Compound & Case & Theory & Result \\
\hline
V–Re pair (neutral atoms, isolated) & lowest-energy state found, μ > 0 for Re(δ+) polarity & scalar-relativistic r²SCAN & dipole moment (0.7 Å apart) -2.08 D; dipole moment (0.8 Å apart) -2.49 D; dipole moment (0.9 Å apart) -2.61 D; dipole moment (1 Å apart) -2.84 D; dipole moment (1.1 Å apart) -2.99 D; dipole moment (1.2 Å apart) -3.02 D \\
gaseous MoCl5(NH2) & name: amidopentachloromolybdenum & ωB97M-V without VV10//ωB97X-D3(BJ) & dipole moment 3.45 D \\
gaseous Si(OH)(NH2)3 & - & ωB97X-D3(BJ) & dipole moment 1.44 D \\
gaseous W(NEt2)6 & - & PBE0-D3(BJ) & dipole moment 0.00 D; HOMO energy -5.31 eV; computed HOMO-LUMO gap 4.18 eV; zero-point energy 2210.5 kJ/mol; standard entropy at 298 K 964 J/(mol K); harmonic wavenumber of the strongest infrared band 1044 cm-1 \\
gaseous GeH2(OMe) & name: dihydrido(methoxo)germanium & ωB97M-V without VV10//ωB97X-D3(BJ) & dipole moment 1.13 D \\
gaseous Ti(N(CH3)2)4 & - & ωB97X-D3(BJ) & dipole moment 0.00 D \\
gaseous RuCpMe & name: (cyclopentadienyl)(methyl)ruthenium & ωB97M-V without VV10//ωB97X-D3(BJ) & dipole moment 1.50 D \\
Cu–Br pair (neutral atoms, isolated) & lowest-energy state found, μ > 0 for Br(δ+) polarity & scalar-relativistic r²SCAN & dipole moment (0.25 Å apart) 4.96 D; dipole moment (0.3 Å apart) 0.73 D; dipole moment (0.35 Å apart) 0.75 D; dipole moment (0.4 Å apart) 1.01 D; dipole moment (0.45 Å apart) 3.84 D; dipole moment (0.5 Å apart) 2.22 D \\
gaseous GaCl2(NCO) & - & PBE0-D3(BJ) & dipole moment 0.83 D; HOMO energy -9.25 eV; computed HOMO-LUMO gap 7.31 eV; zero-point energy 42.4 kJ/mol; standard entropy at 298 K 373 J/(mol K); harmonic wavenumber of the strongest infrared band 2355 cm-1 \\
Mg–Pd pair (neutral atoms, isolated) & lowest-energy state found, μ > 0 for Pd(δ+) polarity & scalar-relativistic r²SCAN & dipole moment (0.5 Å apart) 1.27 D; dipole moment (0.6 Å apart) 1.90 D; dipole moment (0.7 Å apart) 0.44 D; dipole moment (0.8 Å apart) 0.66 D; dipole moment (0.9 Å apart) 2.14 D; dipole moment (1 Å apart) 3.86 D \\
gaseous pyrazine & - & ωB97M-V without VV10//ωB97X-D3(BJ) & dipole moment 0.00 D; mean static electronic polarizability 8.73 Å³ \\
gaseous BMe2(NHMe) & name: dimethyl(methylamino)borane & ωB97M-V without VV10//ωB97X-D3(BJ) & dipole moment 1.34 D \\